Compound & Space group & System & Theory & Remark & Result \\
\hline
cubic BAs & F-43m & vanadium (V, which isn't a vacancy) on B's site & DD-RSH-CAM & - & distance from the V atom to its nearest neighbour, B (charge +1) 2.17 Å; displacement of the V atom from the lattice site (charge +1) 1.92 Å; distance from the V atom to its nearest neighbour, B (charge 0) 2.18 Å; displacement of the V atom from the lattice site (charge 0) 1.91 Å; distance from the V atom to its nearest neighbour, B (charge -1) 2.26 Å; displacement of the V atom from the lattice site (charge -1) 1.83 Å \\
amorphous multicomponent oxide with In, Ga and Zn cations in a mole ratio of 2:3:1 & - & O atom (bonded to 1 In, 1 Ga and 1 Zn; 2.18 Å from the defect) at interstitial H (charge +1; as a hydroxyl; nearest metals Zn at 2.5 Å, In at 2.7 Å, Zn at 2.7 Å, In at 2.8 Å and Ga at 3.1 Å) & HSE06 on r2SCAN geometries & such values missed their lab check; a learned potential made the glass; includes a lasting rearrangement of the glass & quadrupole coupling C_Q of ¹⁷O 5.67 MHz \\
reaction Ni(EtCp)2(g) + H2(g) + 2 SiH4(g) → NiSi2(s) + 7 C2H4(g) & - & - & rev-vdW-DF2 & this method missed its lab check, putting depositions too far uphill & electronic reaction energy -0.08 eV; reaction free energy with each gas at 1 bar (200 °C) -2.19 eV; reaction free energy with each gas at 1 bar (300 °C) -2.71 eV; reaction free energy with each gas at 1 bar (400 °C) -3.21 eV \\
Mo & Im-3m & brittle cleavage on a (100) plane containing an interstitial fluorine layer, 2.52 F atoms/nm² (1 per 4 primitive surface cells), charge-neutral supercell, cleaved between atomic layers 1.58 Å apart & r2SCAN meta-GGA & r2SCAN probably overstates the clean faces' magnetism & rigid separation energy (at a rigid opening of 0.25 Å) 0.311 J/m²; rigid separation energy (at a rigid opening of 0.45 Å) 0.831 J/m²; rigid separation energy (at a rigid opening of 0.65 Å) 1.435 J/m²; rigid separation energy (at a rigid opening of 0.9 Å) 2.181 J/m²; rigid separation energy (at a rigid opening of 1.4 Å) 3.406 J/m²; rigid separation energy (at a rigid opening of 2.2 Å) 4.517 J/m² \\
clean Si(001)-2×1 & - & band of the wag of SiH2 bonded to Cl and Ge (one mode per cell) at the reacting site after the step SiH3Cl(g) → SiH2Cl* + H* (at neighbouring atoms of two dimers in one row (bare Si and bare Ge)), 2.4 nm² cell & rev-vdW-DF2 & not checked against measurements; the product may have lower forms & infrared intensity (per cell, field normal to the surface) 96 km/mol \\
alpha-Al$_2$O$_3$ & R-3c & $\mathrm{Mo_{Al}}$, charge -1, spin 1, about C3 symmetry, nucleus: Al with 6 O at 1.80 to 2.00 Å, 3.29 Å from the atom with the most spin, mean of 3 alike & PBEsol on HSE06 geometries & the isotropic part lacks core polarization & isotropic ²⁷Al hyperfine coupling a 8.57 MHz; axial ²⁷Al hyperfine coupling b (A∥ = a + 2b) 0.64 MHz \\
monoclinic HfO2 & P21/c & vanadium (V, which isn't a vacancy) on Hf's site, charge -1, spin 1, about C1 symmetry, nucleus: Hf with 7 O at 2.07 to 2.26 Å, 3.39 Å from the atom with the most spin, mean of 2 alike & DD-PBE0 on HSE06 geometries & hardly checked against measurements for such a metal; the isotropic part lacks core polarization & isotropic ¹⁷⁷Hf hyperfine coupling a 3.51 MHz; axial ¹⁷⁷Hf hyperfine coupling b (A∥ = a + 2b) 0.17 MHz \\
cubic Y$_2$O$_3$ & Ia-3 & $\mathrm{Cl_{O}}$, 0 charge state, S = 1/2, symmetry close to C1 & r2SCAN on HSE06 geometries & - & net spin on all the Cl atoms 0.01 electrons; net spin on all the O atoms 0.34 electrons; net spin on all the Y atoms 0.65 electrons \\
dissociation of RuCl2(CO)3* into RuCl(CO)3* and Cl* on the Al-terminated RuAl(100) surface precovered with 14.9 Al atoms/nm² & - & 1.07 nm² cell & RPBE//rev-vdW-DF2 & the layer is metastable; a lower path, on which other bonds change too, may exist & energy of the transition state relative to the gas-phase reactant -1.22 eV \\
non-crystalline In-Ga oxide of metal composition In:Ga = 1:5 & - & In atom (bonded to 5 O at 2.04 to 2.23 Å), undefected host, quenched structure no. 5 & HSE06 on r2SCAN geometries & such values missed their lab check, which had only other elements; a learned potential made the glass & quadrupole coupling C_Q of ¹¹⁵In 333 MHz \\
WSi$_2$ & I4/mmm & $\mathrm{F_{i}}$ migration & PBEsol on rescaled r2SCAN geometries & not checked against measurements & migration barrier for diffusion within the (001) plane (without zero-point energy) 0.27 eV; migration barrier for diffusion within the (001) plane (with zero-point energy from r2SCAN) 0.24 eV \\
[Hf(C$_6$H$_4$NO$_2$)(OH)$_5$]²⁻ anion in water & - & pentagonal bipyramidal, singlet, ligand bound by 1 carboxyl O and 1 ring N; ligand, in any protonation state: picolinate & ωB97M-V/SMD//B3LYP-D4 with no outer waters & - & intrinsic atomic orbital charge on Hf 1.60 e; intrinsic atomic orbital charge on the picolinate ligand -0.61 e; mean intrinsic atomic orbital charge per hydroxide ligand -0.60 e; intrinsic atomic orbital charge on the most positive H 0.372 e \\
sixfold-coordinated site on the α-AlF$_3$ (01-12) surface & - & reaction Al* + 3 F* + HNMe2(g) → Al vacancy + AlF2(NMe2)(g) + HF(g) at a top Al atom (originally bonded to 6 F), A = 1.92 nm² per surface cell & HSE06-D3(BJ)//r2SCAN+rVV10 & r2SCAN+rVV10 missed its lab check on which materials etch & overall reaction energy per atom removed 6.13 eV \\
non-crystalline In-Zn oxide of metal composition In:Zn = 1:5 & - & Zn atom (bonded to 4 O; 2.31 Å from the defect) at interstitial H (charge +1; as a hydroxyl; nearest metals Zn at 2.3 Å, Zn at 2.3 Å, Zn at 2.6 Å, Zn at 2.6 Å and Zn at 2.7 Å) & r2SCAN meta-GGA & such values missed their lab check; a learned potential made the glass; the sign means little, as η is near 1 & quadrupole coupling C_Q of ⁶⁷Zn 13.2 MHz; field-gradient asymmetry η 0.96 \\
Ta & Im-3m & vacancy-mediated Cd diffusion, replacing tantalum, with a tantalum-site vacancy as its partner & PBEsol on r2SCAN geometries & the same calculation in r2SCAN missed its lab check on differences between solutes & activation energy of diffusion with equilibrium vacancies 3.91 eV; activation energy of diffusion at a fixed vacancy concentration 0.63 eV \\
α-quartz SiO$_2$(0001) slab carrying 9.7 geminal silanols per nm², onto which 2.8 HF per nm² were placed & - & one impact of a neutral 25 eV Ar atom, incident along the normal, aimed at a point 0.1 Å from the highest Si atom, on a line that passes 1.57 Å from H 1.6 Å above the top and 1.78 Å from O 1.6 Å above the top, slab at 0 K, at the moment of the greatest force on the projectile & r2SCAN+rVV10 on r2SCAN geometries & not checked against measurements; one trajectory, not a mean & potential energy (relative to the slab at rest and the projectile far away) 9.30 eV \\